α-cristobalite SiO2(101) with 4.9 single silanols per nm², band of the torsion of OH bonded to Si (2 modes per cell) at the reacting site before the step Hf-O-H* + ZrCl4 → Hf-O-ZrCl3* + HCl (earlier: HfCl4 binds at O-H and loses Cl as HCl, then H2O replaces the grafted group's Cl with OH, releasing HCl (three times)), 1.6 nm² cell by r2SCAN+rVV10 (remark: not checked against measurements) => infrared band strength per cell for out-of-plane polarisation 22 km/mol
(2×1) reconstruction of clean Si(001), band of the bend of GeH bonded to three Si (2 modes per cell) at the reacting site after the step GeH4(g) → GeH3* + H* (at neighbouring atoms of two dimers in one row (bare Ge and bare Ge)), simulation cell of 2.4 nm² by PBEsol (remark: not checked against measurements; the product may have lower forms) => infrared band strength per cell for out-of-plane polarisation 0.0 km/mol
β-Si3N4(0001) covered with NH2 (6.0 nm⁻²) and NH (6.0 nm⁻²), band of the scissor of NH2 bonded to Si (2 modes per cell) at the reacting site before the step N-H* + SiMe2(NMe2)2 → N-SiMe(NMe2)2* + CH4, simulation cell of 1.5 nm² by r2SCAN+rVV10 (remark: not checked against measurements) => infrared band strength per cell for out-of-plane polarisation 62 km/mol